1. I₈BrCl₃ in P1: r2SCAN+D3(BJ) (remark: doubtful: it relaxed to a cell whose proportions differ from the given one's by over 8%) static k value 16.5
2. CsBaN₃O₆ in R3, on the lattice of CsCaN3O6: r2SCAN+D4 static k value 5.9
3. RbAg3Te2 in P-3m1, +0.8% biaxial strain in the (0001) plane: DFT (PBEsol) static k value 8.1
4. RbLiTeCl₆ in P312: DFT (PBEsol) static k value 8.4
5. AgAlO2 in Pna21, -2.4% biaxial strain in the (001) plane: DFT (PBEsol) (remark: doubtful) static k value 9.5
6. AgAlSiS₄ in I4̄, +1% biaxial strain in the (001) plane: N12 static k value 7.5
7. MgScNO in P4/mmm: DFT (PBEsol) (remark: doubtful: two programs disagree under PBEsol) static k value 38.1
8. Ba₃Hf₂O₇ in I4/mmm, +0.75% biaxial strain in the (100) plane: r2SCAN meta-GGA static k value 31.7
9. YGa₂AlN₄ in Pmm2: r2SCAN meta-GGA static k value 11.5
10. Ga2Al3As4P in R3m: DFT (PBEsol) (remark: doubtful) static k value 12.8
11. CdZnGeSe₄ in I4̄, +1.2% uniaxial strain along [100]: DFT (PBEsol) (remark: doubtful) static k value 11.9
12. NaScRuH₆ in F4̄3m: r2SCAN meta-GGA static k value 18.0